DFT results

We ran ωB97M-V/SMD//B3LYP-D4 on the reaction of aqueous OH⁻ with SiH(SiH₃)₂-Br (a cluster model of Si after halogen etching) that breaks the Si-Br bond (3 further explicit waters, etchant at 1 mol/L, direct path with no adduct) (remark: this method missed its lab check; no saddle was found, so a constrained structure stands in for it) and found that its transition-state free energy relative to infinitely separated reactants at 25 °C (Si–O bond forms as Si–Br bond breaks, with H transfer) is 34.5 kJ/mol.
We ran ωB97M-V/SMD//B3LYP-D4 on the aqueous oxidation of the Ge-Ge bond of Ge(SiH3)2(OH)-GeH3 (a cluster model of SiGe) by peracetic acid (3 further explicit waters, etchant at 1 mol/L, one-step oxidation) (remark: this method missed its lab check; probably too high, as this functional overestimates saddles with a long O-O bond) and found that its Gibbs energy of the transition state relative to the separated reactants (3 Ge-O bonds form, Ge-Ge breaks and O-O breaks, 25 °C) is 131.9 kJ/mol.
When the aqueous oxidation of the Si-H bond of Si(GeH3)(SiH3)2-H (a cluster model of SiGe) by peracetic acid (3 further explicit waters, etchant at 1 mol/L, one-step oxidation) is calculated with ωB97M-V/SMD//B3LYP-D4 (remark: this method missed its lab check; probably too high, as this functional overestimates saddles with a long O-O bond), the ΔG‡ vs separated reactants (Si–O and H–O formation, Si–H and O–O cleavage, transfer of 2 H, 25 °C) is 144.0 kJ/mol.
When the reaction in which H₂O₂ oxidizes the Si-Si bond of the silicon model cluster Si(SiH₃)₂(OH)-SiH₃ in water (no further explicit waters, etchant at 1 mol/L, one-step oxidation) is calculated with DLPNO-CCSD(T)/CBS//B3LYP-D4 plus ωB97M-V/SMD solvation (remark: this method missed its lab check; a closed shell was kept, though an open one is lower), the Gibbs energy of the transition state relative to the separated reactants (2 Si-O bonds form, Si-Si breaks, O-O breaks and H transfer, 25 °C) is 125.9 kJ/mol.
We ran LC-ωPBE-D3(BJ)/SMD//B3LYP-D4 on Si–F bond scission via acid hydrolysis with H₃O⁺(aq) in the post-halogen-etch silicon model cluster Si(SiH₃)₃–F (1 further explicit water, etchant at 1 mol/L, direct path with no adduct) (remark: this method missed its lab check; no saddle was found, so a constrained structure stands in for it; with so few waters the separated reactants lie too high, so the etchant seems too reactive) and found that its transition-state free energy relative to infinitely separated reactants at 25 °C (Si–O bond forms as Si–F bond breaks, with H transfer) is 103.6 kJ/mol.
We ran ωB97M-V/SMD//B3LYP-D4 on Ge-H oxidation of Ge(GeH₃)₂(OH)-H (Ge cluster model) by H₂O₂(aq) (3 further explicit waters, etchant at 1 mol/L, one-step oxidation) (remark: this method missed its lab check; probably too high, as this functional overestimates saddles with a long O-O bond) and found that its Gibbs energy of the transition state relative to the separated reactants (Ge-O forms, H-O forms, Ge-H breaks, O-O breaks and H transfer, 25 °C) is 153.7 kJ/mol.
We ran ωB97M-V/C-PCM//B3LYP-D4 on the GeH(GeH₃)₂-H + HO₂⁻ reaction (aqueous Ge–H oxidation, Ge cluster model) (6 further explicit waters, etchant at 1 mol/L, one-step oxidation) (remark: this method missed its lab check; probably too high, as this functional overestimates saddles with a long O-O bond) and found that its transition-state free energy relative to infinitely separated reactants at 25 °C (Ge–O and H–O bonds form as Ge–H and O–O bonds break) is 149.2 kJ/mol.
We ran ωB97M-V/C-PCM//B3LYP-D4 on the aqueous oxidation of the Ge-H bond of Ge(SiH3)(OH)2-H (a cluster model of SiGe) by HO2⁻ (3 further explicit waters, etchant at 1 mol/L, one-step oxidation) (remark: this method missed its lab check; probably too high, as this functional overestimates saddles with a long O-O bond) and found that its transition-state free energy relative to infinitely separated reactants at 25 °C (Ge–O and H–O bonds form as Ge–H and O–O bonds break) is 92.5 kJ/mol.
When the breaking of the Si–Br bond in SiH₃-Br by aqueous OH⁻ (3 further explicit waters, etchant at 1 mol/L, direct path with no adduct) is calculated with PBE0-D3(BJ)/SMD//B3LYP-D4 (remark: this method missed its lab check; no saddle was found, so a constrained structure stands in for it; in ωB97M-V/SMD it lies below a neighboring minimum, so is no barrier from that side), the transition-state free energy relative to infinitely separated reactants at 25 °C (Si–O bond forms as Si–Br bond breaks, with H transfer) is 30.4 kJ/mol.
When the aqueous oxidation of the Ge-Ge bond of GeH(GeH3)2-GeH3 (a cluster model of germanium) by peracetic acid (3 further explicit waters, etchant at 1 mol/L, one-step oxidation) is calculated with ωB97M-V/SMD//B3LYP-D4 (remark: this method missed its lab check; probably too high, as this functional overestimates saddles with a long O-O bond), the Gibbs energy of the transition state relative to the separated reactants (2 Ge-O bonds form, Ge-Ge breaks and O-O breaks, 25 °C) is 148.7 kJ/mol.
When the reaction in which Br₂ oxidizes the Si-Si bond of the silicon model cluster Si(SiH₃)₂(OH)-SiH₃ in water (3 further explicit waters, etchant at 1 mol/L, one-step oxidation) is calculated with ωB97M-V/C-PCM//B3LYP-D4 (remark: this method missed its lab check), the Gibbs energy of the transition state relative to the separated reactants (2 Si-Br bonds form, Si-Si breaks and Br-Br breaks, 25 °C) is 79.4 kJ/mol and the Gibbs free energy change from the separated reactants to the product complex at 25 °C is -311.9 kJ/mol.
We ran PBE0-D3(BJ)/SMD//B3LYP-D4 on Sn(OH)₃–OSn(OH)₃ + H2O (aqueous Sn–O cleavage, SnO₂ cluster model) (2 further explicit waters, in pure water, hydrolysis) (remark: this method missed its lab check; in ωB97M-V/SMD it lies below a neighboring minimum, so is no barrier from that side; includes the metal's uptake of water; the metal may hold too few waters; forms with a further bridge, which can be much lower, were left out) and found that its Gibbs energy of activation Δ‡G from separated reactants (tin–oxygen bond cleavage, T = 25 °C) is -22.3 kJ/mol.